DFT results

| compound | system | method | remark | result |
|---|---|---|---|---|
| Si0.5Ge0.5(100)-(2×1), with one F on each dimer atom | etch step (*Si)GeF3 + HF(g) → *SiH + GeF4(g) (HF breaking the last Ge-Si back bond; once the site has reacted with 2 F2), at the Ge that starts bonded to F at 1.70, F at 1.76, F at 1.76, F at 2.27 and Si at 2.37 Å, whose 2.37 Å bond breaks, 1.22 nm² cell | r2SCAN+rVV10 | not checked against measurements; may include the relief of strain in an etched pit; one random arrangement of the alloy; other bonds change too | energy of the separated products relative to the separated reactants 0.29 eV; reaction energy ΔE_r (free reactants to adsorbed products, desorption excluded) -0.26 eV; desorption energy E_des of the volatile product 0.55 eV |
| the reaction H2O* → OH* + H* on Ru(0001) precovered with 2.9 PF3 per nm² | 1.02 nm² cell | RPBE//rev-vdW-DF2 | not checked against measurements | energy of reaction with all species adsorbed separately -0.11 eV |
| reaction Ru(C6H6)(chd)* → Ru(cyclo[CH2CHCHCHCHCH])(C6H6)* + H* on Al/Ru-terminated RuAl(110) | chd: 1,3-cyclohexadiene | RPBE//rev-vdW-DF2 | this method puts whole depositions too far uphill; an adsorbate's ring lies on the surface, and has nearly left its metal | energy of reaction with all species adsorbed separately -0.72 eV |
| c-[CCCH2CH2CH(O)CCH2CH]* + O* → c-[CCCH2CH2CH(O)CCHCH]* + OH* on Ir(100) | - | RPBE//rev-vdW-DF2 | not checked against measurements | energy of reaction with all species adsorbed separately -0.20 eV |
| *CCCHCHO → *CHCHCC + *O over Rh(100) | - | rev-vdW-DF2 | not checked against measurements | energy of reaction with all species adsorbed separately -0.15 eV |
| CH3NCH(ads) → CH3N(ads) + CH(ads) on Al-terminated ZrAl3-type ZrAl3(110) | - | RPBE//rev-vdW-DF2 | not checked against measurements | energy of reaction with all species adsorbed separately -0.30 eV |
| reaction ScBr* → Sc* + Br* on Sc/Si-terminated ScSi(010) (axes c < a < b) | - | rev-vdW-DF2 | this method puts whole depositions too far uphill | energy of reaction with all species adsorbed separately 0.48 eV |
| Ge(100)-(2×1), with one F on each dimer atom | etch step (*Ge)2GeF2 + Cl(g) → (*Ge)GeClF2 + *Ge• (Cl• breaking the Ge-Ge back bond; once the site has reacted with 1 F2), 1.28 nm² cell | r2SCAN+rVV10 | not checked against measurements; without the halogen atom's spin-orbit coupling | lowest reaction energy found among the sites, separated reactants to product -1.86 eV |
| the reaction (EtCp)* → CH3CH2CCHCHCHCH* on Co/Si-terminated CoSi2(110) | - | r2SCAN+rVV10//rev-vdW-DF2 | not checked against measurements | energy of reaction with all species adsorbed separately -0.14 eV |
| reaction Al(CH3CH(CH2)CH3)2Cl* → Al(CH3CH(CH2)CH3)Cl* + CH3CH(CH2)CH3* on Al/Cu-terminated η2-CuAl(001) (axes b < c < a) | - | RPBE//rev-vdW-DF2 | this method puts whole depositions too far uphill | energy of reaction with all species adsorbed separately -0.48 eV |
| amorphous La2Hf2O7 | reaction Hf-O + H2O → Hf-OH + H-O of one molecule with one Hf-O bond, at one 2.03 Å bond picked for a low transition state, with the attacked Hf bonded to 6 O, and the leaving O to 1 Hf and 3 La at angles of 87°, 95° and 96° to the bond | r2SCAN on r2SCAN+rVV10 geometries | the same calculation in r2SCAN+rVV10 missed its lab check on reaction energies; a learned potential made the glass; other bonds change too; the search is unsure in glasses with a metal; the molecule falls apart with no barrier; the attacked bond doesn't fully break; the energy may include a settling of the glass | energy of the product minus that of the free molecule plus the empty glass -0.34 eV |
| CHCHCH(ads) → C2H2(ads) + CH(ads) on Co(0001) | - | optB88-vdW//rev-vdW-DF2 | not checked against measurements | energy of reaction with all species adsorbed separately -0.28 eV |
| surface reaction Si2H6_ad → SiH3SiH2_ad + H_ad on Si-terminated MoSi2(112) (tetragonal phase) in the presence of 5.6 coadsorbed I per nm² | periodic surface cell of 1.24 square nanometres | r2SCAN+rVV10//rev-vdW-DF2 | not checked against measurements; the surface itself rearranges; the layer rearranges into a higher form than its reference, and a lower one may exist; the search may have missed a lower arrangement of the layer | energy of reaction with all species adsorbed separately -0.31 eV |
| *Al(C2H5)F2 → *Al(C2H5)F + *F on NiAl(100) (Al-terminated) | - | RPBE//rev-vdW-DF2 | this method puts whole depositions too far uphill | energy of reaction with all species adsorbed separately -0.04 eV |
| splitting of adsorbed N2 into 2 adsorbed nitrogen atoms on the molybdenum (321) surface carrying 12.6 NH species per square nanometer | periodic surface cell of 1.11 square nanometres | RPBE//rev-vdW-DF2 | not checked against measurements | energy of reaction with all species adsorbed separately -1.75 eV |
| the reaction Si3H8* → SiH3SiH2* + SiH3* on Si-terminated tetragonal WSi2(112) precovered with 12.9 O per nm² | 1.24 nm² cell | RPBE//rev-vdW-DF2 | not checked against measurements; the surface itself rearranges; it may split as it lands; may include a further rebuilding of the surface | energy of reaction with all species adsorbed separately 0.38 eV |